First-principles data

With r2SCAN+rVV10, we obtain for Cd4Te3Se (space group Pmn21) a crystallographic density D_x of 5.74 g/cc, an energy relative to the most stable decomposition products of 7 meV atom⁻¹ and a cohesive energy of 2.50 eV atom⁻¹. With Boltzmann equation in PET-MAD, on a structure that the potential relaxed and DFT didn't, we obtain for Ti₄BeN₂ (space group Cmcm) (temperature: 300) (remark: without scattering by electrons; metallic, and in good metals electrons carry most of the heat; the lattice part leaves out scattering by electrons, so may be too high) an average lattice thermal conductivity at 300 K from the Boltzmann transport equation with a machine-learned potential of 35.48 W/(m·K), a largest eigenvalue of the κ_l tensor at 300 K (MLIP + BTE) of 46.84 W/(m·K), a lattice thermal conductivity along the least conductive direction at 300 K (BTE, machine-learned potential) of 28.19 W/(m·K), a κ_L anisotropy (max/min) at 300 K from the phonon BTE with an ML potential of 1.66, a Tr(κ_L)/3 of the isotope-pure crystal at 300 K from the phonon Boltzmann equation with an ML interatomic potential of 38.15 W/(m·K) and a phonon thermal conductivity along a at 300 K from the BTE with MLIP force constants of 46.84 W/(m·K). Calculations on NbVO₅ (space group Pnma) with r²SCAN yield an ε_elec from r2SCAN of 4.83. With r²SCAN, we obtain for CeHf₇O₁₆ (space group P1) a V/N of 11 Å3/atom. Calculations on μ-Mo₆Fe₇ with r²SCAN yield a K_0 of 188 GPa. With r²SCAN, we obtain for the (011) U₃O₈(OH)₂ surface (space group P-1) an E_surf of 0.4 J m-2. Calculations on Sc₄Fe₃Ga₁₆ (space group P4/mmm) with r²SCAN yield a calculated bandgap energy of 0.0 eV. Calculations on hedenbergite (CaFeSi₂O₆) with r2SCAN+U yield a m_net per magnetic atom (spins free to rotate) of 0.00 Bohr magnetons. With r²SCAN, we obtain for Cu₃Cr₄Te₈ (space group Imm2) a crystallographic density D_x of 6.46 g/cc, an energy relative to the most stable decomposition products of 12 meV atom⁻¹, a cohesive energy of 3.28 eV atom⁻¹ and a density of states at the Fermi level of 0.22 per eV per atom. Calculations on the (102) TmMnSi surface (space group Pnma) with r²SCAN yield an E_surf of 1.6 J m-2. With r²SCAN, we obtain for the (100) surface of Ba2NdRuO6 (space group C2/m) an E_surf of 1.0 J m-2. With r²SCAN, we obtain for ScHf₄TaGe₄ (space group P4/m) a rigidity modulus of 90 GPa and a modulus of elasticity in tension of 222 GPa. Calculations on La₃AlO₆ (space group Cmc2₁) with r²SCAN yield a rigidity modulus of 49 GPa and a modulus of elasticity in tension of 130 GPa. Calculations on Mg₂GaCr₃S₈ (space group R-3m) with r²SCAN yield a maximum local magnetic moment of 2.78 Bohr magnetons, a magnetic polarization J of 0.00 T and a ferromagnetic stabilization energy relative to the lowest competing magnetic order of -9 meV per magnetic atom. Calculations on HgP (space group R-3m) with r²SCAN (remark: with spin-orbit coupling) yield an energy relative to the most stable decomposition products of 67 meV atom⁻¹. With r2SCANh, we obtain for PbGaO(BO3) (space group Pnma) a calculated bandgap energy of 4.4 eV.